Calculated properties

A surface Rh atom (bonded to H and 9 Rh; level with the adsorbate-free surface's top heavy atom; one of 3 alike) beside the adsorbed product of the step H2O → OH* + H* (H2O dissociates at a bond to H) on clean (111) surface of rhodium (at a coverage of 1.01/nm²) was studied in r2SCAN on r2SCAN+rVV10 geometries (remark: the product may have lower forms), where its initial-state Bader charge of Rh (no core hole) equals 0.00 e, its atoms-in-molecules (AIM) charge on Rh with the core vacancy present and its charge counted equals -0.12 e and its initial-state Rh 3d5/2 CLS range over like atoms (max − min) equals 0.10 eV.